Calculated properties

Formula	Symmetry	System	Theory	Result
strontium copper zinc oxide (Sr₉Cu₂Zn₄O₁₄)	No. 12	-	HSE06	calculated E_g (direct) 3.68 eV
Na3La9O3(BO3)8	P-62m	-	r2SCAN	calculated E_g 4.54 eV
vanadium palladium boride (VPd₁₅B₈)	No. 8	-	LDA	density ρ 9.94 g/cc; ΔE vs. competing phases 125 meV atom⁻¹; N(E_F) 0.41 per eV per atom
strontium sulfide (SrS₃)	No. 41	-	HSEsol	heat of formation -1.17 eV atom⁻¹
magnesium hafnium nitride (MgHf₄N₅)	No. 87	He at an interstitial site (Heᵢ)	r2SCAN	binding energy for single-He insertion -4.09 eV; relaxation volume of one He interstitial 5.5 Å³; total magnetic moment of the cell with one extra He atom relative to the pristine cell 0.00 μ_B
KNbN2	Pbca	(102) surface	r2SCAN	ionization potential (IP) 3.04 eV
Ag₂ZrTeO₆	No. 146	neutral O vacancy (V_O)	HSE06	ΔM_tot per vacancy 0.00 μ_B
cerium tin oxide (CeSn₃O₈)	No. 71	-	HSE06	heat of formation -2.03 eV atom⁻¹
TaCoB	Pmmn	-	r2SCAN	heat of formation -0.60 eV atom⁻¹
Ba₂PbGeO₅	No. 4	neutral O vacancy (V_O), O-rich	r2SCAN	E_f 3.81 eV
Li₂CaSiO₄	No. 121	-	r2SCAN	effective mass of electrons 0.52 m_0
VOBr	No. 59	-	r2SCAN+rVV10	net spin moment 0.00 Bohr magnetons per atom